{"compound": "orthorhombic LaAsS", "space_group": "Pnma", "method": "r2SCAN", "formation energy [eV/atom]": -1.90}
{"compound": "tetragonal Hf₉PdZn₃Pb", "space_group": "P4mm", "method": "r2SCAN+rVV10", "formation energy [eV/atom]": -0.25}
{"compound": "triclinic Cd₁₅Zn₁₆AlPTe₃₁", "space_group": "P1", "method": "HSEsol", "formation energy [eV/atom]": -0.54}
{"compound": "orthorhombic BiZnReO₆", "space_group": "P2₁2₁2", "method": "r2SCAN", "formation energy [eV/atom]": -1.56}
{"compound": "monoclinic Dy₁₀GeSi₉O₃₄", "space_group": "Cm", "method": "r2SCAN", "formation energy [eV/atom]": -3.43}
{"compound": "trigonal NaSc₆N₂", "space_group": "P-3m1", "method": "r2SCAN", "formation energy [eV/atom]": -0.88}
{"compound": "Cs5AuSe2", "space_group": "I4/mcm", "method": "r2SCAN+rVV10", "formation energy [eV/atom]": -1.05}
{"compound": "hexagonal InTi₄N₃", "space_group": "P6₃/mmc", "method": "r2SCAN", "formation energy [eV/atom]": -1.59}
{"compound": "Mn3ZnB4", "space_group": "Pmmm", "method": "PBEsol", "formation energy [eV/atom]": -0.33}
{"compound": "monoclinic RuTaO₄", "space_group": "C2/m", "method": "r2SCAN", "formation energy [eV/atom]": -2.14}
{"compound": "rhombohedral Ga₂Al₂Ge₄TeSe₃", "space_group": "R3m", "method": "r2SCAN+rVV10", "formation energy [eV/atom]": -0.45}
{"compound": "trigonal Ta₃S₄", "space_group": "P-3m1", "method": "r2SCAN+rVV10", "formation energy [eV/atom]": -1.12}